Simulation summary

## GaP in F4̄3m, gallium vacancy in the gallium core of the Lomer dislocation, Burgers vector 1/2⟨110⟩, line along ⟨110⟩, glide plane (001), core structure: 5/7 ring, one defect per 15.4 Å of line
r²SCAN results
remark: the crystal between the cell's cores is strongly sheared; a neighbour fills the vacancy at the core or in the bulk
distance of the lowest-energy site from the dislocation core centre, charge state +1: 3.5 Å

## Al7BN8 in Cm, interstitial K, an ordered alloy
r2SCAN with HSE06 band edges results
remark: a lower state may be missing; the guest may have taken a host atom's site; the carriers may be the host's own
zero-phonon line (ZPL) for hole capture at q = 0: 3.63 eV
relaxation energy for hole capture in charge state 0: 1.51 eV
free-to-bound emission linewidth at 300 K (hole capture in charge state 0): 0.83 eV

## pseudomorphic Al0.25Ga0.75N on GaN(0001), Ga atom (bonded to 1 H at 1.83 Å and 4 N at 1.97 to 2.02 Å; bonded to the added H; 3.5 Å into the GaN from the interface at the Ga face (0001) of GaN) at interstitial H (charge -1; 2.9 Å into the GaN from the interface at the Ga face (0001) of GaN) in a stack
r2SCAN ΔSCF on HSE06 geometries results
remark: atoms' shifts narrowly missed their lab check; one small model of the interface; the alloy is an ordered stand-in
Ga 2p BE shift vs. the same atom without the defect: -0.70 eV

## anatase TiO₂(001) surface hydroxylated with 4.7 singly coordinated (terminal) OH per nm², reaction O-Ti(OtBu)3* + H2O → O-Ti(OH)(OtBu)2* + tBuOH (co-reactant's ligand exchange; following O-H* + Ti(OtBu)4 → O-Ti(OtBu)3* + tBuOH; the grafted Ti is bonded to one O and one OH of the surface), 1.28 nm² slab cell
transition-state theory on rev-vdW-DF2//r2SCAN+rVV10 results
remark: r2SCAN+rVV10 missed its lab check on barriers; the products lie above the transition state
log10 of the rate constant in s⁻¹ from the adsorbed state at 300 °C: 9.2
log10 of the rate constant in s⁻¹ from the adsorbed state at 400 °C: 9.7

## amorphous In-Ga-Zn-O (In:Ga:Zn = 2:1:3), O atom (bonded to 1 In, 1 Ga and 2 Zn; to 2 In, 1 Ga and 2 Zn without the defect; 2.93 Å from the defect) at an O vacancy (charge 0; the missing O was bonded to 2 In and 1 Zn; nearest metals Zn at 1.3 Å, In at 2.1 Å, In at 2.2 Å, Ga at 2.9 Å and Ga at 3.0 Å)
r²SCAN results
remark: not checked against measurements; a learned potential made the glass; with the core hole its sign may differ
initial-state O 1s core-level shift (CLS) from the mean O binding energy in the defect-free film: 0.10 eV
initial-state chemical shift of the O 1s XPS binding energy from the same atom's defect-free value: -0.10 eV

## trisilylamine adsorbed on bare bixbyite In2O3(111), coverage 0.56 per nm², reacted: split into Si3NH7 (on In and O), H (on O) and H (on In), 2 Si-H bonds opened
RPBE-D3//r2SCAN+rVV10 results
remark: not checked against measurements; electrons probably enter the slab's conduction band, so it's sensitive to the cell and method; other products may be lower
reactive adsorption energy from the gas (negative if exothermic): -2.46 eV

## an extra Rh atom in amorphous GeSe, charge +1, mean over cells' lowest sites
r²SCAN results
remark: this method missed its lab check; a learned potential made the glass
minimum interatomic distance to Rh: 2.38 Å

## wurtzite GaN in P63mc, Mn on Ga's site next to a vacancy of N, charge +1, spin 2, about Cs symmetry, nucleus: Ga with 4 N at 1.93 to 1.98 Å, 3.12 Å from the atom with the most spin, mean of 2 alike
r2SCAN on HSE06 geometries results
C_Q(⁶⁹Ga): 12.3 MHz
Voronoi spin population of the atom: 0.003 electrons

## amorphous In-Zn mixed oxide with a molar In-to-Zn ratio of 2:1, O atom (bonded to 3 In at 2.08 to 2.18 Å), quenched, defect-free, sample ID 8
r2SCAN with semicore states results
remark: such values missed their lab check; a learned potential made the glass
oxygen-17 quadrupolar coupling C_Q: 3.11 MHz

## the aqueous cleavage of the Ga-Sb bond of Ga(OH)2(H2O)-SbH2 (a cluster model of GaSb) by H3PO4, 3 further explicit waters, etchant at 1 mol/L, a path on which the metal first binds the new group
r2SCAN-D4/SMD//B3LYP-D4 results
remark: this method missed its lab check; in ωB97M-V/SMD it lies below a neighboring minimum, so is no barrier from that side; the vibrations don't confirm a saddle; includes the metal's uptake of water; the metal may hold too few waters
ΔG‡ for Ga-Sb bond cleavage via TS3 measured from the separated reactants at 25 °C: 5.8 kJ mol⁻¹

## amorphous In-Ga-Zn oxide (In:Ga:Zn = 2:1:1), In atom (bonded to 5 O; 3.57 Å from the defect) at an O vacancy with one H 2.6 Å away (charge -1; as H on metal; the missing O was bonded to 1 In, 1 Ga and 2 Zn; the metals nearest to the vacant site are Ga at 1.6 Å, In at 1.7 Å, Zn at 2.2 Å, Zn at 2.3 Å and Zn at 3.6 Å)
r²SCAN results
remark: not checked against measurements; a learned potential made the glass; metals trap two of the electrons, and in HSE06 such forms are almost never as stable as charge +1; without the cell's charged background, about 0.2 eV higher per unit of positive charge; with the core hole its sign may differ
initial-state In 1s core-level shift (CLS) from the mean In binding energy in the defect-free film: 0.27 eV
initial-state chemical shift of the In 1s XPS binding energy from the same atom's defect-free value: 0.40 eV

## beta-Si₃N₄, carbon substituting for silicon next to the nitrogen vacancy (C(Si)–V(N)), N sublattice position coordinated by 3 Si atoms, mean separation 1.74 Å, total spin magnetization 0 μB (charge state -1), 1 μB (charge state -2), metastable state of the -2 defect
r²SCAN results
remark: such values missed their lab check
energy released on relaxing charge state -1 from the equilibrium geometry of charge state -2 to its own: 0.94 eV
S (q = -1, from the q = -2 geometry): 20
effective phonon energy at charge -1, -1/-2 configuration coordinate: 41 meV
energy released on relaxing charge state -2 from the equilibrium geometry of charge state -1 to its own: 0.77 eV
S (q = -2, from the q = -1 geometry): 17
effective phonon energy at charge -2, -1/-2 configuration coordinate: 37 meV